Computed values

With r²SCAN, we obtain for the (010) surface of MgPd6Ag5 [Cmmm] (12.0 Å film) a vacuum work function of 4.7 eV.
With PET-OMAD-S (machine-learned potential), we obtain for CdZnSe2 [Pmn21] an atomic volume of 25 Å³ per atom.
With vdW-DF-cx, we obtain for cubic TaMn₂Ga [Fm3̄m] a N(E) within ~0.4 eV of E_F of 0.886 states/eV per atom, a spin polarization around the Fermi energy of -70.26 % and a largest atomic spin magnetic moment of 1.203 μB.
With r²SCAN, we obtain for a neutral arsenic vacancy defect (VAs) (next to 2 B and 2 Ga) in orthorhombic Ga₃B₂As₅ [Imm2] (pure-element reservoirs, 50-atom supercell) an E_form of 3.1 eV.
With r²SCAN, we obtain for the L10 AuCu (1 0 1) surface [P4/mmm] (thickness t = 11.1 Å) a vacuum work function of 5.0 eV.
Calculations on rhombohedral Ta₆NbCo₆ [R3̄m] with PBEsol yield a bulk elastic modulus of 247 GPa.
With r²SCAN, we obtain for the tetragonal Sr₂Pt₄Si₃ (1 0 0) surface [I4̄m2] (thickness t = 6.2 Å) a N(E) within ~0.2 eV of E_F of 0.587 states/eV per atom.
Calculations on Ni substituting for Cu in Pd5AuCu2 [I4/mmm] (1 in 8) with PBEsol yield a substitution energy of 0.4 eV.
Calculations on W4Mo5 [I4/mmm] with r²SCAN yield an atomic volume of 16 Å³ per atom.
Calculations on a neutral sulfur vacancy defect (VS) (site 2 of 2) in monoclinic Mg₃S₂Se [Cc] (pure-element reservoirs, 48-atom supercell) with r²SCAN yield an E_form of 4.8 eV.
Calculations on hexagonal NbCrGaC [P6₃mc] with LDA yield a N(E) within ~0.4 eV of E_F of 0.689 states/eV per atom.
With PBEsol, we obtain for cubic Rb₃RhH₆ [Fm3̄m] an E_form of -0.3 eV atom⁻¹.